Simulation summary

KMnF3, (100)-oriented film, approx. thickness 9 Å, H instead of the outermost F by LDA → net magnetization 1.00 μB per atom
U2Ni2Sn (space group P4/mbm, No. 127), (100)-oriented surface, 10.0 Å slab by GGA-PBEsol → net magnetization 0.39 μB per atom
BaVS3, (110)-oriented film, approx. thickness 11 Å, O instead of the outermost S by SOGGA → net magnetization 0.10 μB per atom
CoCu2Al4 (space group Cm), (010) surface, 5.5 Å film by HISS → net magnetization 0.22 μB per atom